{"formula": "hydroxylated α-cristobalite SiO2(101) with 4.9 single silanols per nm²", "case": "reaction O-HfCl2(OH)* + H2O → O-HfCl(OH)2* + HCl (co-reactant's ligand exchange; following O-H* + HfCl4 → O-HfCl3* + HCl and then O-HfCl3* + H2O → O-HfCl2(OH)* + HCl; the grafted Hf is bonded to one O and one OH of the surface), lateral cell area of 1.63 nm²", "xc": "r2SCAN+rVV10", "remark": "this method missed its lab check on barriers", "transition-state energy relative to the adsorbed state [eV]": 0.99, "relative energy of the transition state (zero = separated reactants) [eV]": 0.07, "reverse activation barrier measured from the adsorbed final state [eV]": 0.12, "overall energy barrier including desorption (largest rise from any state to a later one) [eV]": 1.22}
{"formula": "low-density amorphous InGaZnO4 (4.75 g/cm³)", "case": "O atom (neighbours Zn at 1.87 Å (which has 3 O), Zn at 1.95 Å (4 O), Ga at 2.04 Å (3 O); 2.96 Å from the defect) at an O vacancy (charge 0; the missing O was bonded to 1 In and 2 Ga; nearest metals Ga at 1.5 Å, In at 1.9 Å, Ga at 2.7 Å, Zn at 3.2 Å and Zn at 3.3 Å)", "xc": "r2SCAN", "remark": "not checked against measurements; a learned potential made the glass; with the core hole its sign may differ", "initial-state O 1s core-level binding energy shift relative to the O average in the defect-free film [eV]": 0.26, "defect-induced initial-state shift in the O 1s binding energy of the same atom [eV]": -0.33}
{"formula": "Ru(0001) slab with an ordered (2×2) overlayer of O adatoms in threefold hcp positions (¼ monolayer)", "case": "surface Ru atom (bonded to 9 Ru, and to N of the adsorbate; 1.1 Å below the adsorbate-free surface's top heavy atom; one of 2 alike) beside reacted Sn(NMe2)4 (split into C6H18N3Sn (on Ru) and C2H6N (on Ru)), at a coverage of 0.99/nm²", "xc": "r2SCAN ΔSCF on r2SCAN+rVV10 geometries", "remark": "its lab check passed, but had no case like this; other products may be lower", "Ru 3d5/2 binding energy (referenced to the Fermi level, calibrated to one measured line) [eV]": 279.70, "Ru 3d5/2 chemical shift referenced to the substrate's own Ru 3d5/2 line [eV]": -0.30, "initial-state part of BE(Ru 3d5/2) − BE(substrate Ru 3d5/2) [eV]": -0.26, "final-state component of the Ru 3d5/2 CLS (referenced to the substrate line) [eV]": -0.04}
{"formula": "hydroxylated m-HfO2(-111) with 2.3 terminal and 2.3 bridging OH groups per nm²", "case": "band of the torsion of OH bonded to Hf (mixed with the motion of the slab's own bonds; one mode per cell) at the reacting site before the step O-H* + MoO2Cl2 → O-MoO2Cl* + HCl, A_cell = 1.3 nm²", "xc": "r2SCAN+rVV10", "remark": "such values missed their lab check in r2SCAN+rVV10; less sure, as it couples to atoms that were held", "band position (harmonic approximation) [1/cm]": 552}
{"formula": "c-Si", "case": "platinum substitutional adjacent to carbon at an interstitial site (Pt_Si–C_i), net charge -1, electron spin 1/2, roughly Cs local symmetry", "xc": "DD-PBE0 on HSE06 geometries", "combined contribution of all carbon atoms to the net spin magnetisation [electrons]": 0.53, "combined contribution of all platinum atoms to the net spin magnetisation [electrons]": 0.00, "combined contribution of all silicon atoms to the net spin magnetisation [electrons]": 0.47}